First-principles data

We ran rev-vdW-DF2//r2SCAN+rVV10 on the reaction OH* + CF3C2H4SH → C3H4F3S* + H2O on amorphous SiO2 with 4.1 OH per nm² (1.45 nm² cell) (remark: not checked against measurements; one patch of a glass that a learned potential made; the slab has a lower form) and found that its reaction energy to the adsorbed products, relative to the separated reactants is 0.27 eV, its ΔEr for non-interacting reactants going to non-interacting products is 0.34 eV and its product desorption energy is 0.07 eV.
We ran rev-vdW-DF2 on the elementary step CH3CH2CH3* + * → CH3CH2CH2* + H* on Co(0001) (remark: not checked against measurements) and found that its energy of reaction with all species adsorbed separately is -0.05 eV.
We ran rev-vdW-DF2 on the elementary step BH3* + * → BH2* + H* on Mo(321) (remark: not checked against measurements) and found that its energy of reaction with all species adsorbed separately is -0.64 eV.
We ran r2SCAN+rVV10//rev-vdW-DF2 on the surface reaction CH3(ads) + O(ads) → CH2(ads) + OH(ads) on Rh(211) (remark: not checked against measurements; the slab's lower magnetic state isn't used) and found that its energy of reaction with all species adsorbed separately is -0.23 eV.
When CH3CHCH_ads → CH2CHCH_ads + H_ads on silicon-terminated TiSi2(111) with the C54 structure is calculated with r2SCAN+rVV10//rev-vdW-DF2 (remark: not checked against measurements), the energy of reaction with all species adsorbed separately is 0.15 eV.
We ran RPBE//rev-vdW-DF2 on SiHCH3(ads) → SiCH3(ads) + H(ads) on Si-terminated PtSi(011) (axes b < a < c) (remark: not checked against measurements) and found that its energy of reaction with all species adsorbed separately is -0.47 eV.
When the reaction O-[C10H23Si]* + MoCl5 → O-MoCl4* + [C10H23Si]Cl at a full inhibitor layer of (dimethylamino)dimethyl(octyl)silane (bound by SiMe2(nOct)(NMe2) + H* → SiC10H23* + C2H7N; 2.7 per nm²), less one molecule per cell, on non-crystalline Al2O3 with 7.2 surface OH groups per square nanometer (1.11 nm² cell) is calculated with HSE06-D3(BJ)//r2SCAN+rVV10 (remark: not checked against measurements; energies may be too low, as the slab itself rearranged; one patch of a glass that a learned potential made; the slab has a lower form), the reaction energy to the adsorbed products, relative to the separated reactants is -1.23 eV.
We ran r2SCAN+rVV10//rev-vdW-DF2 on the reaction CH2C(O)CH2O* + O* → CH2C(O)CHO* + OH* on Cu(111) (remark: not checked against measurements) and found that its energy of reaction with all species adsorbed separately is 0.01 eV.
We ran HSE06-D3(BJ)//r2SCAN+rVV10 on the reaction SiH3CH3(g) → SiH2CH3* + H* (dissociative adsorption) at the two atoms of the upper terrace's last dimer (bare Si and bare Si) on adsorbate-free Si(001)-2×1 with SB steps in the rebonded configuration (4.73 nm² cell) (remark: not checked against measurements; the steps were kept buckled, though a level form with spins is lower in some methods) and found that its overall reaction energy, from the separated reactants to the product is -2.30 eV.
When the reaction C2H5* + O* → C2H4* + OH* on Ru(10-15) is calculated with optB88-vdW//rev-vdW-DF2 (remark: not checked against measurements), the energy of reaction with all species adsorbed separately is -0.16 eV.
We ran rev-vdW-DF2//r2SCAN+rVV10 on the reaction O-H* + HfCpCl3 → O-Hf(C5H5)Cl2* + HCl (HfCpCl3 = trichloro(cyclopentadienyl)hafnium) on non-crystalline HfO2 with 6.7 surface OH groups per square nanometer (1.19 nm² cell) (remark: not checked against measurements; one patch of a glass that a learned potential made) and found that its ΔEr for non-interacting reactants going to non-interacting products is -0.85 eV.
We ran r2SCAN+rVV10//rev-vdW-DF2 on decomposition of adsorbed CH3C(N)NC to adsorbed CH3CN and adsorbed CN on Al/Co-terminated CoAl(110) (remark: not checked against measurements; the energy of spin polarization is rev-vdW-DF2's; the program warned about an electronic state; the slab's lower magnetic state isn't used) and found that its energy of reaction with all species adsorbed separately is -0.66 eV.
When the reaction O-H* + Hf(NMe2)4 → O-Hf(NMe2)3* + HNMe2 (Hf(NMe2)4 = tetrakis(dimethylamido)hafnium) at a full inhibitor layer of trimethoxy(propyl)silane (bound by Si(nPr)(OMe)3 + H* → SiC5H13O2* + CH4O; 2.0 per nm²), less one molecule per cell, on amorphous WO3 with 4.1 OH per nm² (a model of tungsten's native oxide) (1.46 nm² cell) is calculated with optB88-vdW//r2SCAN+rVV10 (remark: not checked against measurements; one patch of a glass that a learned potential made), the reaction energy to the adsorbed products, relative to the separated reactants is -2.22 eV and the ΔEr for non-interacting reactants going to non-interacting products is -1.56 eV.
When Al(CH3)3* + WCl5* → Al(CH3)3Cl* + WCl4* on W(110) is calculated with RPBE//rev-vdW-DF2 (remark: this method puts whole depositions too far uphill; a bond is so stretched that an adsorbate may be little more than its pieces), the energy of reaction with all species adsorbed separately is -0.83 eV.
When the reaction N-H* + Hf(MeCp)2Me2 → N-Hf(MeCp)Me2* + MeCpH (Hf(MeCp)2Me2 = dimethylbis(methylcyclopentadienyl)hafnium) on a-Si3N4 with 4.3 NH2/nm² and 4.3 NH/nm² (2.33 nm² cell) is calculated with HSE06-D3(BJ)//r2SCAN+rVV10 (remark: not checked against measurements; its edge-sharing tetrahedra may be unusually reactive; one patch of a glass that a learned potential made; the slab has a lower form), the reaction energy to the adsorbed products, relative to the separated reactants is -0.48 eV, the ΔEr for non-interacting reactants going to non-interacting products is 0.17 eV and the product desorption energy is 0.65 eV.
We ran rev-vdW-DF2 on the reaction SiCl2* → SiCl* + Cl* on Ni/Si-terminated NiSi(111) (remark: not checked against measurements) and found that its energy of reaction with all species adsorbed separately is -0.84 eV.